Computed values

ZrCrN2(110) [P4/mmm], 6.6 Å film by MACE-MPA-0 (machine-learned potential) → E_surf 1.1 J/m2